(11-20)-oriented GeSi5 surface in P3m1, No. 156, 3.9 Å thick hydrogen-passivated film by HSE06@PBE => electron affinity 2.64 eV
(110)-oriented MgO surface, 6.0 Å slab by PBE => electron affinity 2.77 eV; vs observed: MgO (rocksalt, Fm-3m): electron affinity = 0.85 eV (300 K)
Cd2SnO4 in Pbam, (010) surface, 5.0 Å film by PBEsol => electron affinity 4.79 eV
diamond-cubic Ge in Fd-3m, (001) surface, 9.9 Å film, hydrogen-capped by optB88-vdW => electron affinity 3.84 eV
wurtzite InN in P63mc, (11-20) surface, 7.1 Å film by PBE => electron affinity 4.78 eV; vs observed: InN (P63mc): electron affinity = 5.8 eV (approximate value)
(100)-oriented alpha-CdSO4 surface, 13.2 Å slab by PBE => electron affinity 4.82 eV
HgMg4Te5 in I-4, (100) surface, 5.1 Å film by r²SCAN => electron affinity 3.56 eV
(100)-oriented ordered Sn0.5Si0.5O2 surface in P-421m, No. 113, 8.9 Å slab by PBE => electron affinity 5.97 eV
GeCrTe3 in R-3, No. 148, isolated sheet, 1 layer thick by HSE06 => electron affinity 4.28 eV
SnPtSe4, isolated sheet by PBEsol => electron affinity 4.66 eV
(11-20)-oriented Na3YCl6 surface in R-3, No. 148, 10.5 Å slab by r²SCAN => electron affinity 2.29 eV
ZnO, (110)-cut slab, t ≈ 10 Å, outermost Zn atoms replaced with Cd by HSE06@PBE => electron affinity 4.82 eV
ordered Hf0.5Ti0.5SSe in P2/m, No. 10, isolated sheet, 3 ML by rVV10 => electron affinity 5.63 eV
GeP in C2/m, No. 12, isolated sheet, 2 ML by HSE06 (remark: doubtful: the k-mesh, or the interpolation on it, may be too coarse) => electron affinity 4.06 eV
(100)-oriented LaCuOSe surface in P4/nmm, No. 129, 8.0 Å slab by PBEsol => electron affinity 2.27 eV
(001)-oriented scheelite LaNbO4 surface, 8.6 Å slab by PBE0@PBE => electron affinity 1.72 eV
In3Se2S, isolated sheet by SCAN (remark: doubtful) => electron affinity 4.33 eV
wurtzite CdTe in P63mc, (10-10) surface, 11.9 Å film by r²SCAN+D4 => electron affinity 3.88 eV; vs observed: CdTe (cubic, F-43m): electron affinity = 4.28 eV
ordered GaSe0.25S0.75 in Cm, No. 8, isolated sheet, 3 ML by PBE0@PBE (remark: doubtful) => electron affinity 3.42 eV
(001)-oriented rutile HfO2 surface in P42/mnm, No. 136, 4.9 Å slab by PBE => electron affinity 2.23 eV; vs observed: HfO2 (phase not stated): electron affinity = 2.7 eV
Hf3ZrSe5S3, sheet by PBEsol => electron affinity 5.21 eV
Cu2WS2Se2 in P2, No. 3, isolated sheet, 2 ML by LDA => electron affinity 4.27 eV
CaO, (001)-cut slab, t ≈ 14 Å, outermost Ca atoms replaced with Sr by PBE => electron affinity 0.52 eV
(11-20)-oriented ordered Mg0.75Zn0.25O surface in R-3m, No. 166, 4.5 Å slab by PBE => electron affinity 3.74 eV